crystal & space group & case & expt. & method & result \\
\hline
In2GaAlN4 & Amm2 & +1% uniaxial strain along [100] & - & LDA & strong optical absorption onset E_onset at 10 μm⁻¹ 2.508 eV; reflectivity R(λ = 589 nm) 21.43 %; n at 589 nm 2.666; imaginary refractive index (589 nm) 0.363; n at 193 nm 2.325; imaginary refractive index (193 nm) 1.512 \\
WTeO6 & R-3 & - & - & HSE06 & strong optical absorption onset E_onset at 10 μm⁻¹ 4.130 eV; reflectivity R(λ = 589 nm) 15.80 %; n at 589 nm 2.320; imaginary refractive index (589 nm) 0.000; n at 193 nm 1.618; imaginary refractive index (193 nm) 1.166 \\
Cd4 Hf3 O12 Sn1 & P-1 & under uniaxial strain of -3% in the [001] direction & - & r2SCAN & strong optical absorption onset E_onset at 10 μm⁻¹ 4.330 eV; reflectivity R(λ = 589 nm) 13.55 %; n at 589 nm 2.165; imaginary refractive index (589 nm) 0.000; n at 193 nm 2.591; imaginary refractive index (193 nm) 0.955 \\
orthorhombic BaSiO3 & - & +2.4% biaxial strain parallel to (001) & unstrained BaSiO3 (P212121): refractive index 1.67 & rSCAN & strong optical absorption onset E_onset at 10 μm⁻¹ 6.367 eV; reflectivity R(λ = 589 nm) 6.949 %; n at 589 nm 1.716; imaginary refractive index (589 nm) 0.000; n at 193 nm 2.161; imaginary refractive index (193 nm) 0.168 \\
delafossite AgAlO2 & R-3m & uniaxially strained by +1.5% along [11-20], zero transverse strain & - & HLE16 & strong optical absorption onset E_onset at 10 μm⁻¹ 3.709 eV; reflectivity R(λ = 589 nm) 12.37 %; n at 589 nm 2.085; imaginary refractive index (589 nm) 0.000; n at 193 nm 1.217; imaginary refractive index (193 nm) 1.004 \\
Nb1 O4 P1 & C2/c & - & - & TASK & strong optical absorption onset E_onset at 10 μm⁻¹ 3.540 eV; reflectivity R(λ = 589 nm) 13.08 %; n at 589 nm 2.133; imaginary refractive index (589 nm) 0.000; n at 193 nm 2.062; imaginary refractive index (193 nm) 0.978 \\
Ba3 In2 O6 & I4/mmm & -0.8% biaxial strain parallel to (001) & - & PBEsol & strong optical absorption onset E_onset at 10 μm⁻¹ 3.564 eV; n at 589 nm 2.123; imaginary refractive index (589 nm) 0.211; n at 193 nm 2.227; imaginary refractive index (193 nm) 1.234 \\
Al1 Li1 Se2 & Fdd2 & - & - & TASK & strong optical absorption onset E_onset at 10 μm⁻¹ 5.641 eV; reflectivity R(λ = 589 nm) 11.65 %; n at 589 nm 2.037; imaginary refractive index (589 nm) 0.000; n at 193 nm 2.869; imaginary refractive index (193 nm) 0.905 \\